Within r²SCAN+rVV10, a neutral Cd atom on Ga's site in GaAs (111)A (clean, 2x2 reconstruction) (1.66 nm² slab cell) is found to have a mean length of the Cd atom's bonds to the host (in the top atomic layer) of 2.59 Å, a mean length of the Cd atom's bonds to the host (in the third atomic layer) of 2.64 Å and a mean length of the Cd atom's bonds to the host (in the fifth atomic layer) of 2.57 Å.